Simulation summary

harmonic transition-state theory on r²SCAN+rVV10//rev-vdW-DF2 gives the dissociation of adsorbed CH₃CH₂CHC into adsorbed CH₃CHCHC and H on Ir(111) (remark: the same calculation in rev-vdW-DF2 missed its lab check on barriers) a log10 of the forward rate constant in s⁻¹ (200 °C) of 6.4, a log10 of the forward rate constant in s⁻¹ (300 °C) of 7.6, a log10 of the forward rate constant in s⁻¹ (400 °C) of 8.4 and a log10 of the backward rate constant in s⁻¹ (300 °C, per site at unit coverages) of 6.4.
RPBE//rev-vdW-DF2 predicts that C₂H₂ on N-terminated ε-TaN(101̄1) (remark: the same calculation in rev-vdW-DF2 missed its lab check on binding energies) has a harmonic free energy of adsorption at 10 Pa (200 °C) of -1.66 eV, a harmonic free energy of adsorption at 10 Pa (300 °C) of -1.40 eV and a harmonic free energy of adsorption at 10 Pa (400 °C) of -1.14 eV.
a mean-field microkinetic model on RPBE//rev-vdW-DF2 (worse than guessing on published processes) gives thermal ALD of NiSi on Ni/Si-terminated NiSi(111) from Ni(tmeda)Cl2, then Si2H6 (doses: 10 Pa for 2 s then 100 Pa for 10 s, with 5 s purges, tmeda: tetramethylethylenediamine) (remark: this model missed its lab check; growth from the precursor alone may be false; the model has no sink for the precursor's carbon, so any that stays limits growth; some by-products' volatility is assumed; the precursor may be bound too weakly, as this method favours another spin; self-limited growth, off the film's composition) a net Ni growth per cycle (300 °C) of 0.60 atoms/nm², a net Si growth per cycle (300 °C) of 0.30 atoms/nm², a net Ni growth per cycle (400 °C) of 1.8 atoms/nm² and a net Si growth per cycle (400 °C) of 0.89 atoms/nm².
PBEsol ΔSCF on HSE06 geometries gives an N atom (bonded to 1 H at 1.01 Å and 2 Si at 1.71 to 1.74 Å; 2.9 Å into the amorphous Si3N4 from the interface) in a stack of SiO₂/Si₃N₄ interface (remark: atoms' shifts narrowly missed their lab check; one small model of the interface) a core-level N 1s binding-energy shift (relative to the mean line inside the amorphous Si3N4) of 0.32 eV, an initial-state part of the N 1s shift (relative to the mean line inside the amorphous Si3N4) of -0.13 eV and a final-state (screening) part of the N 1s shift (relative to the mean line inside the amorphous Si3N4) of 0.45 eV.
GGA-PBEsol gives a perovskite superlattice with SrTiO₃ and CaHfO₃ layered parallel to the (001) plane (1 and 1 cation planes in turn, stress-free, space group Pc) (remark: not checked against measurements) a lowest zone-center optical phonon (40-atom cell, no LO-TO splitting) of 61 cm-1 and a highest zone-center optical phonon (40-atom cell, no LO-TO splitting) of 821 cm-1.
HSE06-D3(BJ)//r²SCAN+rVV10 gives the reaction O-[C3H9Si]* + Zr(NMe2)4 → O-Zr(NMe2)3* + [C3H9Si]NMe2 (Zr(NMe2)4 = tetrakis(dimethylamido)zirconium) at a full inhibitor layer of (dimethylamino)trimethylsilane (bound by SiMe3(NMe2) + H* → SiC3H9* + C2H7N; 2.8 per nm²), less one molecule per cell, on a-SiO₂ (4.1 OH/nm²) (1.45 nm² cell) (remark: not checked against measurements; one patch of a glass that a learned potential made; the slab has a lower form) a transition-state energy (relative to the separated reactants) of 1.58 eV, an activation barrier (from the adsorbed state) of 2.43 eV, a reaction energy (from the separated reactants to the adsorbed products) of 0.19 eV and a reaction energy (from the separated reactants to the separated products) of -0.59 eV.
RPBE ΔSCF on r²SCAN+rVV10 geometries predicts that an N atom (bonded to 2 C and Hf, and to Ru of the surface) of intact adsorbed HfCp(NMe2)3 on Ru(0001) with a quarter monolayer of atomic oxygen adsorbed at hcp hollows in a (2×2) arrangement (coverage 0.99 per nm²) (remark: its lab check passed, but had no case like this) has a core-level N 1s binding energy (from the Fermi level, calibrated to one measured line) of 398.06 eV.
LAK on r²SCAN geometries predicts that an O atom (bonded to 2 Ga and 1 Zn; 3.18 Å from the defect) at an O vacancy (charge +2; the missing O was bonded to 1 In and 2 Ga; nearest metals Ga at 2.4 Å, In at 2.5 Å, Ga at 2.9 Å, Ga at 2.9 Å and Ga at 3.3 Å) in amorphous InGaZnO_x (In/Ga/Zn molar ratio 1/4/1) (remark: such values missed their lab check; a learned potential made the glass) has a quadrupole coupling C_Q of ¹⁷O of 5.58 MHz.
r2SCAN meta-GGA gives Hf₀.₅Zr₀.₅O₂:(Sc,Ta) in the polar Pca2₁ phase, on 12.5% and 12.5% of cation sites respectively (stress-free, one quasi-random Hf12Zr12Sc4Ta4O64 cell) (remark: not checked against measurements) a Hill bulk modulus of 199 GPa and a Hill shear modulus of 109 GPa.
scalar-relativistic CCSD(T) predicts that an isolated system of one neutral potassium atom and one neutral titanium atom (lowest electronic state found, relative to the separate atoms) (remark: not checked against measurements) has an interaction energy (0.7 Å apart) of 326.4 eV, an interaction energy (0.8 Å apart) of 198.0 eV, an interaction energy (0.9 Å apart) of 125.3 eV, an interaction energy (1 Å apart) of 84.78 eV, an interaction energy (1.1 Å apart) of 58.67 eV and an interaction energy (1.2 Å apart) of 40.50 eV.
scalar-relativistic CCSD(T) predicts that an isolated system of one neutral lutetium atom and one neutral thallium atom (lowest electronic state found, relative to the separate atoms) (remark: not checked against measurements) has an interaction energy (0.9 Å apart) of 516.8 eV, an interaction energy (1 Å apart) of 319.5 eV and an interaction energy (1.1 Å apart) of 203.7 eV.
B2GP-PLYP-D3(BJ)//ωB97X-D3(BJ) gives the gas-phase ion-pair formation e⁻ + AlF3(PMe3) → AlF2(PMe3)⁺ + F⁻ + e⁻ (remark: not checked against measurements) a thermochemical threshold energy at 0 K of 9.26 eV.